Simulation summary

Ge [Fd3̄m, No. 227] (uniaxial deformation normal to the (110) planes, Poisson effect suppressed) was studied in RPBE, where its true axial stress σt under 18% tensile strain equals 11.3 GPa, its true axial stress σt under 21% tensile strain equals 11.7 GPa, its true axial stress σt under 24% tensile strain equals 11.9 GPa, its true axial stress σt under 27% tensile strain equals 11.8 GPa and its true axial stress σt under 30% tensile strain equals 11.4 GPa.
Within RPBE, Pt2Si [I4/mmm] (in tension along [110], other stresses relaxed) is found to have a true axial stress σt under 1% tensile strain of 2.85 GPa, a true axial stress σt under 1.38% tensile strain of 3.90 GPa, a true axial stress σt under 1.75% tensile strain of 4.77 GPa, a true axial stress σt under 2.1% tensile strain of 5.16 GPa, a true axial stress σt under 2.3% tensile strain of 5.10 GPa and a true axial stress σt under 2.5% tensile strain of 4.72 GPa.
Within DFT-r2SCAN, BaTiO3 [P4mm] (tetragonal perovskite structure, in tension along [001], other stresses relaxed) (remark: in r2SCAN the structure is unstable, or nearly so, even before it's strained; the structure may change to another form before the highest stress) is found to have a true axial stress σt under 27.5% tensile strain of 5.71 GPa, a true axial stress σt under 30% tensile strain of 6.58 GPa, a true axial stress σt under 32.5% tensile strain of 7.79 GPa, a true axial stress σt under 35% tensile strain of 9.04 GPa, a true axial stress σt under 37.5% tensile strain of 10.4 GPa and a true axial stress σt under 40% tensile strain of 11.9 GPa.
Ta [Im3̄m, No. 229] (uniaxial deformation normal to the (111) planes, Poisson effect suppressed) was studied in DFT-PBEsol, where its true axial stress σt under 1.2% tensile strain equals 3.62 GPa, its true axial stress σt under 3% tensile strain equals 8.51 GPa, its true axial stress σt under 6% tensile strain equals 15.4 GPa, its true axial stress σt under 9% tensile strain equals 20.7 GPa, its true axial stress σt under 12% tensile strain equals 24.0 GPa and its true axial stress σt under 15% tensile strain equals 26.4 GPa.